Relaxed structures from a DFT study of these cases:
- MoO2Cl2 adsorbed on a full inhibitor layer of butanethiol (bound by BuSH + F* → C4H9S* + HF; 4.2 per nm²) on amorphous HfO2 with 6.7 F per nm²
- the reaction [C4H9S]* + MoO2Cl2 → Cl* + [C4H9S]MoO2Cl at a full inhibitor layer of butanethiol (bound by BuSH + F* → C4H9S* + HF; 4.2 per nm²) on amorphous HfO2 with 6.7 F per nm²
- the reaction MoO2Cl2 → MoO2Cl* + Cl* at a full inhibitor layer of butanethiol (bound by BuSH + F* → C4H9S* + HF; 4.2 per nm²) on amorphous HfO2 with 6.7 F per nm²
- MoO2Cl2 adsorbed on a full inhibitor layer of butanethiol (bound by BuSH + F* → C4H9S* + HF; 4.2 per nm²), less one molecule per cell, on amorphous HfO2 with 6.7 F per nm²
- the reaction [C4H9S]* + MoO2Cl2 → Cl* + [C4H9S]MoO2Cl at a full inhibitor layer of butanethiol (bound by BuSH + F* → C4H9S* + HF; 4.2 per nm²), less one molecule per cell, on amorphous HfO2 with 6.7 F per nm²
- the reaction MoO2Cl2 → MoO2Cl* + Cl* at a full inhibitor layer of butanethiol (bound by BuSH + F* → C4H9S* + HF; 4.2 per nm²), less one molecule per cell, on amorphous HfO2 with 6.7 F per nm²

They can include metastable forms and reference structures, such as a clean host or a free molecule. Learned potentials proposed many of the starting structures, and made any amorphous part.

A slab (C16F4H42Hf28O55S4), relaxed in r2SCAN+rVV10 with the first 49 atoms held:
149
Lattice="11.0452 0 0 -0.3012 10.8186 0 0 0 30" pbc="T T F"
H 3.936 6.808 6
O 4.147 7.473 6.655
H 0.503 1.544 7.021
H 2.618 3.776 7.005
O 1.034 0.885 7.479
O 1.971 3.436 7.627
H 6.892 8.544 7.691
O 1.544 9.102 7.87
O 9.528 8.735 8.066
Hf 3.057 7.979 8.209
H 4.377 10.627 8.22
O 2.018 6.307 8.3
O 4.565 9.685 8.312
O 6.901 8.257 8.61
Hf -0.088 9.996 8.559
O 10.165 4.413 8.75
Hf 2.333 1.742 8.914
O 4.261 1.958 8.916
Hf 1.026 4.792 8.981
H 6.879 6.044 8.958
O 9.872 0.572 9.287
O 6.962 5.309 9.578
O 7.571 2.533 9.751
Hf 8.725 8.243 9.782
O 1.72 0.124 9.932
Hf 5.617 9.168 10.042
O 1.548 3.061 10.13
Hf 8.717 4.309 10.109
O 3.958 7.954 10.117
Hf 5.618 2.347 10.356
O 9.403 6.454 10.389
O 10.53 9.066 10.431
O 5.564 0.263 10.567
Hf 8.797 1.012 10.78
O 7.66 9.826 10.836
O 0.983 5.385 10.872
O 5.046 4.194 10.951
O 6.887 7.56 10.973
O 9.74 2.813 11.216
Hf 6.206 5.764 11.69
O 1.466 8.172 11.661
Hf 0.733 10.249 11.7
Hf -0.152 6.857 11.828
Hf 0.517 3.438 11.92
O 7.726 4.499 11.956
O 4.279 2.079 12.061
O 6.846 1.814 12.203
Hf 3.387 7.977 12.179
O 5.192 9.052 12.168
O 9.969 0.195 12.256
O 1.008 1.505 12.358
O 4.173 6.146 12.352
O 10.279 5.039 12.601
O 2.797 10.188 12.578
Hf 5.145 0.316 12.67
Hf 7.366 8.696 12.749
Hf 4.028 3.965 12.793
O 9.39 8.114 12.805
O 2.045 4.145 13.197
O 6.807 6.852 13.42
O 6.674 10.442 13.525
Hf 7.38 3.182 13.599
O 5.772 4.387 13.617
O 0.415 9.904 13.711
O 0.397 6.843 13.921
Hf 10.763 1.075 13.987
O -0.037 3.15 14.223
O 8.833 1.798 14.302
O 2.977 8.084 14.257
O 3.79 2.802 14.54
O 4.412 0.156 14.615
Hf 10.279 5.128 14.582
Hf 10.127 8.612 14.749
Hf 2.213 10.077 14.739
O 8.28 4.745 14.792
O 7.866 8.687 14.941
O 6.441 1.881 14.985
O 1.543 1.194 15.061
Hf 1.913 3.312 15.115
Hf 7.872 0.238 15.153
Hf 7.497 6.63 15.291
O 9.564 10.529 15.341
Hf 1.898 6.835 15.41
O 3.33 5.266 15.519
O 9.496 6.825 15.595
O 0.831 5.015 15.827
O 0.884 8.606 15.825
Hf 4.656 1.678 15.945
F 5.487 7.017 15.952
F 5.336 3.531 16.729
F 2.883 2.743 16.877
Hf 4.575 5.418 17.034
H 10.003 2.561 17.095
H 7.778 3.57 17.06
S 3.116 10.512 17.155
S 6.738 0.48 17.405
H 9.858 5.046 17.477
H 1.407 0.863 17.715
S 7.111 5.766 17.732
H 5.524 9.095 17.709
S 2.874 7.215 17.839
C 7.961 4.157 17.96
C 10.214 3.005 18.08
H 0.244 3.217 18.1
H 1.047 9.96 18.131
C 1.955 0.048 18.19
C 9.454 4.327 18.197
H 7.223 9.186 18.225
C 6.252 9.687 18.265
H 1.709 5.173 18.472
H 0.703 6.619 18.645
F 4.103 4.637 18.728
H 7.462 3.659 18.792
C 1.696 6.201 18.835
H 10.426 1.07 19.038
H 3.982 1.685 19.192
H 8.81 1.748 19.167
C 9.872 2.001 19.174
H 9.627 4.77 19.185
H 2.462 2.512 19.372
C 2.321 0.382 19.629
C 5.795 9.879 19.7
H 4.844 10.42 19.692
C 3.064 1.701 19.792
H 4.951 7.91 19.83
H 2.609 10.378 20.051
H 1.391 0.422 20.21
H 10.123 2.404 20.159
H 6.513 10.51 20.237
C 2.043 6.257 20.311
H 3.079 5.935 20.444
C 5.622 8.545 20.418
H 6.583 8.022 20.458
H 1.183 4.338 20.743
H 1.977 7.292 20.666
H 0.084 5.683 21.006
C 1.123 5.36 21.134
C 3.417 2.009 21.238
H 3.931 2.969 21.316
H 4.072 1.24 21.658
C 5.058 8.715 21.822
H 4.075 9.192 21.791
H 2.521 2.055 21.864
H 4.944 7.754 22.326
H 5.707 9.343 22.437
C 1.487 5.366 22.613
H 2.512 5.019 22.76
H 1.415 6.373 23.03
H 0.828 4.717 23.191

A slab (C16F4H42Hf28O55S4), relaxed in r2SCAN+rVV10 with the first 49 atoms held:
149
Lattice="11.0452 0 0 -0.3012 10.8186 0 0 0 30" pbc="T T F"
H 3.936 6.808 6
O 4.147 7.473 6.655
H 0.503 1.544 7.021
H 2.618 3.776 7.005
O 1.034 0.885 7.479
O 1.971 3.436 7.627
H 6.892 8.544 7.691
O 1.544 9.102 7.87
O 9.528 8.735 8.066
Hf 3.057 7.979 8.209
H 4.377 10.627 8.22
O 2.018 6.307 8.3
O 4.565 9.685 8.312
O 6.901 8.257 8.61
Hf -0.088 9.996 8.559
O 10.165 4.413 8.75
Hf 2.333 1.742 8.914
O 4.261 1.958 8.916
Hf 1.026 4.792 8.981
H 6.879 6.044 8.958
O 9.872 0.572 9.287
O 6.962 5.309 9.578
O 7.571 2.533 9.751
Hf 8.725 8.243 9.782
O 1.72 0.124 9.932
Hf 5.617 9.168 10.042
O 1.548 3.061 10.13
Hf 8.717 4.309 10.109
O 3.958 7.954 10.117
Hf 5.618 2.347 10.356
O 9.403 6.454 10.389
O 10.53 9.066 10.431
O 5.564 0.263 10.567
Hf 8.797 1.012 10.78
O 7.66 9.826 10.836
O 0.983 5.385 10.872
O 5.046 4.194 10.951
O 6.887 7.56 10.973
O 9.74 2.813 11.216
Hf 6.206 5.764 11.69
O 1.466 8.172 11.661
Hf 0.733 10.249 11.7
Hf -0.152 6.857 11.828
Hf 0.517 3.438 11.92
O 7.726 4.499 11.956
O 4.279 2.079 12.061
O 6.846 1.814 12.203
Hf 3.387 7.977 12.179
O 5.192 9.052 12.168
O 9.969 0.196 12.254
O 1.009 1.505 12.357
O 4.173 6.146 12.354
O 10.28 5.039 12.601
O 2.796 10.187 12.576
Hf 5.147 0.316 12.669
Hf 4.028 3.964 12.794
O 9.389 8.112 12.806
Hf 7.366 8.695 12.751
O 2.045 4.144 13.201
O 6.804 6.851 13.421
O 6.674 10.443 13.528
Hf 7.381 3.182 13.597
O 5.773 4.386 13.617
O 0.413 9.903 13.71
O 0.397 6.844 13.924
Hf 10.763 1.076 13.986
O -0.036 3.15 14.225
O 8.832 1.797 14.303
O 2.974 8.083 14.258
O 3.79 2.806 14.546
O 4.411 0.162 14.608
Hf 10.282 5.129 14.582
Hf 2.211 10.079 14.734
O 8.283 4.744 14.789
Hf 10.125 8.611 14.752
O 7.863 8.684 14.937
O 6.443 1.884 14.986
O 1.541 1.194 15.063
Hf 1.915 3.31 15.121
Hf 7.871 0.238 15.157
Hf 7.496 6.623 15.29
O 9.562 10.53 15.332
Hf 1.9 6.837 15.417
O 3.334 5.269 15.533
O 9.494 6.822 15.596
O 0.834 5.015 15.829
O 0.879 8.607 15.829
Hf 4.662 1.678 15.947
F 5.498 7.022 15.974
F 5.324 3.532 16.744
F 2.884 2.734 16.888
H 7.778 3.541 17.036
H 10.018 2.518 17.082
Hf 4.574 5.423 17.053
S 3.15 10.492 17.124
S 6.75 0.51 17.419
H 9.862 5.009 17.451
H 8.524 8.409 17.638
H 6.049 8.956 17.596
S 7.12 5.734 17.729
S 2.865 7.219 17.846
H 1.571 0.947 17.87
C 7.966 4.121 17.941
H 9.055 10.06 17.925
C 10.225 2.971 18.064
H 0.254 3.192 18.081
C 9.46 4.291 18.173
H 1.092 10.028 18.178
C 2.075 0.058 18.254
C 6.248 9.743 18.327
C 8.731 9.142 18.426
H 0.674 6.455 18.477
H 1.857 5.146 18.62
H 10.757 8.434 18.718
H 7.472 3.616 18.771
F 4.11 4.66 18.758
C 1.677 6.199 18.827
H 5.341 9.865 18.919
H 10.501 1.074 19.084
H 8.843 1.662 19.11
H 4.37 1.322 19.187
C 9.887 1.974 19.165
H 9.634 4.738 19.159
C 7.445 9.4 19.198
C 9.853 8.612 19.304
H 3.006 2.363 19.514
C 2.564 0.261 19.68
C 3.503 1.449 19.849
H 9.564 7.668 19.773
H 7.182 8.492 19.756
H 7.607 10.191 19.939
H 2.754 10.161 20.024
H 10.063 2.414 20.149
H 10.103 9.319 20.101
H 1.107 3.748 20.226
H 1.685 0.404 20.322
C 1.835 6.518 20.304
H 1.645 7.586 20.454
H 2.874 6.331 20.593
H -0.133 5.838 20.874
C 1.249 4.208 21.206
C 0.905 5.693 21.193
C 3.993 1.611 21.28
H 4.64 2.485 21.377
H 2.295 4.059 21.484
H 4.559 0.734 21.604
H 0.628 3.662 21.918
H 3.156 1.736 21.972
H 0.967 6.086 22.211

A slab (C16Cl2F4H42Hf28MoO57S4), relaxed in r2SCAN+rVV10 with the first 49 atoms held:
154
Lattice="11.0452 0 0 -0.3012 10.8186 0 0 0 30" pbc="T T F"
H 3.936 6.808 6
O 4.147 7.473 6.655
H 0.503 1.544 7.021
H 2.618 3.776 7.005
O 1.034 0.885 7.479
O 1.971 3.436 7.627
H 6.892 8.544 7.691
O 1.544 9.102 7.87
O 9.528 8.735 8.066
Hf 3.057 7.979 8.209
H 4.377 10.627 8.22
O 2.018 6.307 8.3
O 4.565 9.685 8.312
O 6.901 8.257 8.61
Hf -0.088 9.996 8.559
O 10.165 4.413 8.75
Hf 2.333 1.742 8.914
O 4.261 1.958 8.916
Hf 1.026 4.792 8.981
H 6.879 6.044 8.958
O 9.872 0.572 9.287
O 6.962 5.309 9.578
O 7.571 2.533 9.751
Hf 8.725 8.243 9.782
O 1.72 0.124 9.932
Hf 5.617 9.168 10.042
O 1.548 3.061 10.13
Hf 8.717 4.309 10.109
O 3.958 7.954 10.117
Hf 5.618 2.347 10.356
O 9.403 6.454 10.389
O 10.53 9.066 10.431
O 5.564 0.263 10.567
Hf 8.797 1.012 10.78
O 7.66 9.826 10.836
O 0.983 5.385 10.872
O 5.046 4.194 10.951
O 6.887 7.56 10.973
O 9.74 2.813 11.216
Hf 6.206 5.764 11.69
O 1.466 8.172 11.661
Hf 0.733 10.249 11.7
Hf -0.152 6.857 11.828
Hf 0.517 3.438 11.92
O 7.726 4.499 11.956
O 4.279 2.079 12.061
O 6.846 1.814 12.203
Hf 3.387 7.977 12.179
O 5.192 9.052 12.168
O 9.951 0.18 12.259
O 0.993 1.498 12.353
O 4.172 6.146 12.356
O 10.302 5.043 12.606
O 2.796 10.189 12.572
Hf 5.136 0.312 12.673
Hf 7.379 8.733 12.742
Hf 4.031 3.963 12.796
O 9.393 8.099 12.79
O 2.05 4.128 13.204
O 6.803 6.875 13.415
Hf 7.382 3.18 13.608
O 5.781 4.395 13.591
O 6.65 10.452 13.551
O 0.409 9.895 13.708
Hf 10.741 1.059 13.982
O 0.385 6.862 13.952
O -0.058 3.138 14.225
O 2.958 8.095 14.249
O 8.814 1.763 14.297
O 4.393 0.2 14.609
O 3.81 2.872 14.617
Hf 10.308 5.133 14.587
O 8.328 4.742 14.704
Hf 10.129 8.595 14.749
Hf 2.212 10.082 14.739
O 7.919 8.71 14.883
O 1.531 1.18 15.042
O 6.439 1.922 15.043
Hf 1.886 3.252 15.117
Hf 7.889 0.211 15.185
Hf 7.471 6.6 15.228
O 9.581 10.527 15.361
Hf 1.919 6.859 15.453
O 3.447 5.408 15.596
O 9.454 6.807 15.635
O 0.897 5.011 15.804
O 0.884 8.619 15.843
Hf 4.678 1.691 15.985
F 6.457 5.233 16.401
Cl 5.476 7.749 16.407
F 2.708 2.751 16.908
H 8.652 3.176 17.14
F 5.073 3.418 17.143
S 3.166 10.5 17.134
Hf 4.518 5.419 17.19
S 6.814 0.603 17.439
H 10.195 4.013 17.36
H 8.451 5.571 17.841
C 9.323 3.61 17.891
S 2.741 7.21 17.94
H 1.67 0.988 18.029
H 0.399 6.636 18.067
H 1.069 10.059 18.122
C 2.108 0.027 18.301
H 10.272 1.706 18.33
H 7.072 9.237 18.284
H 6.769 3.632 18.609
C 8.614 4.777 18.576
H 5.417 9.703 18.671
C 6.452 10.054 18.657
C 1.227 6.554 18.779
C 9.795 2.534 18.86
F 3.708 4.57 18.925
H 1.371 5.499 19.014
C 7.279 4.383 19.211
H 9.263 5.209 19.34
H 4.502 0.97 19.404
H 8.958 2.117 19.422
S 6.214 5.885 19.362
H 10.519 2.94 19.573
C 2.602 0.025 19.738
H 0.906 8.447 19.727
H 3.204 2.086 19.785
C 3.624 1.11 20.047
H 9.853 7.159 20.004
C 0.944 7.393 20.016
H 2.726 9.862 19.977
C 6.911 10.499 20.034
H 7.962 10.805 19.993
H 7.403 3.992 20.221
H 6.64 0.561 20.347
H 1.73 0.157 20.393
C 10.683 7.024 20.707
H 1.776 7.297 20.721
H 7.342 8.52 20.765
Mo 4.367 5.215 20.854
H 10.7 5.963 20.981
H 5.699 9.041 21.054
C 6.739 9.385 21.063
Cl 2.297 4.286 21.352
C 4.048 1.086 21.509
O 4.191 6.765 21.483
H 4.812 1.834 21.726
H 10.403 8.935 21.688
H 4.45 0.106 21.78
O 5.384 4.341 21.869
C 10.44 7.874 21.947
H 3.198 1.288 22.164
H 9.496 7.616 22.429
C 7.125 9.831 22.466
H 8.172 10.141 22.507
H 0.195 7.738 22.677
H 6.515 10.678 22.788
H 6.988 9.026 23.189

A slab (C12ClF4H33Hf28O55S3), relaxed in r2SCAN+rVV10 with the first 49 atoms held:
136
Lattice="11.0452 0 0 -0.3012 10.8186 0 0 0 30" pbc="T T F"
H 3.936 6.808 6
O 4.147 7.473 6.655
H 0.503 1.544 7.021
H 2.618 3.776 7.005
O 1.034 0.885 7.479
O 1.971 3.436 7.627
H 6.892 8.544 7.691
O 1.544 9.102 7.87
O 9.528 8.735 8.066
Hf 3.057 7.979 8.209
H 4.377 10.627 8.22
O 2.018 6.307 8.3
O 4.565 9.685 8.312
O 6.901 8.257 8.61
Hf -0.088 9.996 8.559
O 10.165 4.413 8.75
Hf 2.333 1.742 8.914
O 4.261 1.958 8.916
Hf 1.026 4.792 8.981
H 6.879 6.044 8.958
O 9.872 0.572 9.287
O 6.962 5.309 9.578
O 7.571 2.533 9.751
Hf 8.725 8.243 9.782
O 1.72 0.124 9.932
Hf 5.617 9.168 10.042
O 1.548 3.061 10.13
Hf 8.717 4.309 10.109
O 3.958 7.954 10.117
Hf 5.618 2.347 10.356
O 9.403 6.454 10.389
O 10.53 9.066 10.431
O 5.564 0.263 10.567
Hf 8.797 1.012 10.78
O 7.66 9.826 10.836
O 0.983 5.385 10.872
O 5.046 4.194 10.951
O 6.887 7.56 10.973
O 9.74 2.813 11.216
Hf 6.206 5.764 11.69
O 1.466 8.172 11.661
Hf 0.733 10.249 11.7
Hf -0.152 6.857 11.828
Hf 0.517 3.438 11.92
O 7.726 4.499 11.956
O 4.279 2.079 12.061
O 6.846 1.814 12.203
Hf 3.387 7.977 12.179
O 5.192 9.052 12.168
O 9.957 0.188 12.259
O 1.002 1.501 12.355
O 4.179 6.149 12.357
O 10.288 5.039 12.598
O 2.795 10.187 12.575
Hf 5.143 0.318 12.678
Hf 7.379 8.718 12.741
Hf 4.028 3.963 12.796
O 9.396 8.106 12.789
O 2.047 4.148 13.202
O 6.82 6.862 13.423
O 6.665 10.443 13.54
Hf 7.374 3.179 13.608
O 5.772 4.401 13.618
O 0.408 9.904 13.707
O 0.375 6.848 13.944
Hf 10.754 1.071 13.986
O -0.043 3.146 14.217
O 2.937 8.079 14.246
O 8.823 1.787 14.301
O 4.396 0.171 14.614
O 3.79 2.823 14.559
Hf 10.284 5.123 14.578
Hf 10.128 8.611 14.744
Hf 2.209 10.078 14.736
O 8.299 4.742 14.751
O 7.923 8.703 14.895
O 6.424 1.885 14.986
O 1.537 1.192 15.054
Hf 1.907 3.292 15.116
Hf 7.88 0.233 15.17
Hf 7.499 6.625 15.257
Hf 1.883 6.844 15.443
O 9.574 10.537 15.353
O 3.358 5.312 15.571
O 9.469 6.815 15.632
O 0.835 5.002 15.825
O 0.876 8.618 15.833
Hf 4.658 1.688 15.969
Cl 5.384 7.787 16.251
F 5.222 3.525 16.816
F 6.701 5.515 16.832
F 2.821 2.731 16.894
Hf 4.588 5.478 17.073
S 3.139 10.481 17.146
S 6.78 0.632 17.419
H 1.488 0.868 17.84
H -0.133 6.88 17.869
S 2.715 7.092 17.942
H 1.548 4.972 18.225
H 1.098 9.949 18.192
C 2.033 0.017 18.252
H 7.049 9.298 18.334
H 8.506 6.659 18.541
H 5.335 9.685 18.532
C 6.348 10.083 18.626
H 10.106 4.695 18.659
C 1.566 5.915 18.775
F 4.382 4.831 18.87
C 0.174 6.521 18.857
H 4.24 1.446 19.23
C 10.166 5.538 19.358
H 2.798 2.403 19.466
C 8.801 6.201 19.49
H 0.202 7.405 19.505
C 2.488 0.28 19.68
C 3.339 1.532 19.85
H 8.023 5.489 19.77
H 1.99 5.723 19.761
H 2.736 10.224 20.048
C 6.625 10.561 20.041
H 7.971 0.059 20.127
H 8.825 6.992 20.242
H 1.59 0.368 20.304
H 6.316 0.625 20.255
H 10.472 5.119 20.322
H 6.867 8.557 20.797
H 5.258 9.214 21.005
C 6.322 9.47 21.063
C 3.745 1.768 21.297
H 4.38 2.65 21.39
H 4.293 0.91 21.696
H 2.867 1.917 21.931
C 6.681 9.89 22.482
H 7.749 10.098 22.568
H 6.146 10.799 22.767
H 6.432 9.114 23.206
